clean Si(001)-2×1, strained by +1.5% in its plane, reaction PH3(g) → PH2* + H* (dissociative adsorption) at the two atoms of one dimer (bare Si and bare Si), 2.44 nm² cell | rev-vdW-DF2//r2SCAN+rVV10 (remark: r2SCAN+rVV10 missed its lab check on barriers) | activation barrier (from the adsorbed state): 0.65 eV | transition-state energy (relative to the separated reactants): -0.49 eV | reverse barrier: 1.70 eV
Ge-doped rocksalt AlN with Ge on 6.25% of cation sites and charge-compensating cation vacancies on 2.08%, zero pressure, one Al₄₄Ge₃N₄₈ SQS | r2SCAN+rVV10 | effective coordination number of Al: 6.0 | mean bond length of Al: 2.018 Å | effective coordination number of Ge: 5.9 | mean bond length of Ge: 1.991 Å | effective coordination number of N: 5.8 | mean bond length of N: 2.017 Å
regular Si-Si bond with added O near the interface of nitrided SiO2 on Si(001), Si side of interface 1, d = 1.2 Å | DFT-HSE06 (remark: one site in one model) | net spin moment (charge state 0): 0.00 μB | length of the O atom's shortest bond, to Si (charge state 0): 1.622 Å | intrinsic atomic orbital (IAO) charge of the O atom (charge state 0): -0.91 e
MoO2Cl2 adsorbed on Mo(110), with half a layer of O in threefold hollows (2×1), coverage 0.89 per nm², intact | r2SCAN+rVV10 (remark: not checked against measurements; partly dissociated, with a bond stretched by over 18%) | adsorption energy (negative if bound): -2.54 eV
bare TiN(100), bis(cyclopentadienyl)dihydridomolybdenum adsorbed on a full inhibitor layer of aniline (bound by aniline → C6H6N* + ½ H2; 4.5 per nm²), less one molecule per cell,, 1.78 nm² cell, gas at 10 Pa | transition-state theory on rev-vdW-DF2//r2SCAN+rVV10 (remark: not checked against measurements; with estimated vibrations) | log10 of the equilibrium fractional coverage by the intact molecule, ignoring reactions (250 °C): -10.2
[NbO(OH)₃(H₂O)₂](aq) + C₂H₂O₄ ⇌ [NbO(C₂O₄)(OH)(H₂O)₂](aq) + 2 H₂O, ligand, in any protonation state: oxalate | r2SCAN-D4/SMD//B3LYP-D4 with 12 explicit outer waters (remark: not checked against measurements, and ωB97M-V/SMD's mean absolute error on binding constants is 1.8 log units) | log10 of the equilibrium constant at 25 °C: 7.5
alpha-quartz SiO2 in P3221, Ge on Si's site next to Ge on Si's site, charge -1, spin 1/2, about C1 symmetry, nucleus: O with 2 Ge at 1.72 to 1.92 Å, 1.92 Å from the atom with the most spin | PBEsol on HSE06 geometries (remark: this charge is never the stable one) | isotropic ¹⁷O hyperfine coupling a: -125 MHz | axial ¹⁷O hyperfine coupling b (A∥ = a + 2b): -40.1 MHz | net spin on the atom (in its Voronoi cell): 0.248 electrons
Zr₉Ni₁₁ in I4/m, cell and coordinates from the r²SCAN meta-GGA | r2SCAN + spin-orbit coupling | product ρλ of resistivity and mean free path (constant mean free path, along a): 25.6 ×10⁻¹⁶ Ω m² | product ρλ of resistivity and mean free path (constant mean free path, along c): 26.5 ×10⁻¹⁶ Ω m² | product ρλ of resistivity and mean free path (constant mean free path, from the conductivity's mean over directions): 25.9 ×10⁻¹⁶ Ω m²
M-phase (P21/c) HfO₂ (111) film with 5 layers of metal ions and vacuum on both sides, with 1 × (3 O → 2 N) substitution on each surface per 49 Å² cell | one-shot HSE06 on r2SCAN+rVV10 orbitals and geometries (remark: not checked against measurements; the k-mesh can miss a band edge) | ionisation energy (mean of both faces): 6.75 eV | electron affinity (mean of both faces): 1.99 eV | computed band gap (counting any surface states): 4.76 eV
α-alumina in R-3c, v_Al defect, charge +2, spin 3/2, about C1 symmetry, nucleus: O with 4 Al at 1.86 to 2.06 Å, 2.29 Å from the atom with the most spin | DFT-HSE06 (remark: a lower, rearranged state exists; the state is in doubt) | principal ¹⁷O hyperfine value (smallest in size): -2.90 MHz | principal ¹⁷O hyperfine value (middle in size): -2.97 MHz | principal ¹⁷O hyperfine value (largest in size): -28.4 MHz | core-polarization part of the isotropic ¹⁷O hyperfine coupling: 6.94 MHz
Al(CH₃)Cl₂ on Al/Ir-terminated IrAl(110) | optB88-vdW//rev-vdW-DF2 (remark: the same calculation in rev-vdW-DF2 missed its lab check) | adsorption energy (negative if bound): -1.94 eV | formation energy (against Al(s), CH4(g), HCl(g) and H2(g)): -3.72 eV
dissociation of adsorbed CHCHCHCHCHCH into adsorbed CHCHCHCHCHC and H on Ni(111) | harmonic transition-state theory on rev-vdW-DF2 (remark: this method missed its lab check on barriers) | log10 of the forward rate constant in s⁻¹ (200 °C): 7.9 | log10 of the forward rate constant in s⁻¹ (300 °C): 8.9 | log10 of the forward rate constant in s⁻¹ (400 °C): 9.5 | log10 of the backward rate constant in s⁻¹ (300 °C, per site at unit coverages): 8.1
In-Ga-Zn oxide (amorphous, 1:1:2 metal atomic ratio), O atom (bonded to 2 In, 1 Ga and 1 Zn at 1.85 to 2.38 Å), melt-quench model no. 5, without defects | r2SCAN with semicore states (remark: such values missed their lab check; a learned potential made the glass) | quadrupole coupling C_Q of ¹⁷O: 3.42 MHz
WN in Pm-3m, Li on W's site | optB86b-vdW on r2SCAN geometries (remark: not checked against measurements) | solution energy (against bulk Li and bulk W): 1.60 eV
polar orthorhombic (Pca21) ZrO₂ with Sb on 18.8% of the cation sites and compensating vacancies on 4.69% of the O sites, stress-free, single Zr₂₆Sb₆O₆₁ special quasirandom structure, collective polarization reversal through the Pbcm intermediate with oxygen crossing the cation planes | r2SCAN+rVV10 | mean travel of the anions relative to the cations: 0.774 Å | effective charge of an anion over its travel: -2.16 e
polar orthorhombic (Pca21) ZrO2 with Ti on 6.25% of the cation sites, (111) film at +1% biaxial strain, one quasi-random Zr30Ti2O64 cell, uniform polarization reversal with oxygen crossing the cation planes, through Pbcm | DFT-PBEsol (remark: the same calculation in r2SCAN+rVV10 missed its lab check; real films switch at far lower fields) | intrinsic coercive field from the path's steepest slope (forward): 13.2 MV/cm | intrinsic coercive field from the path's steepest slope (backward): 14.1 MV/cm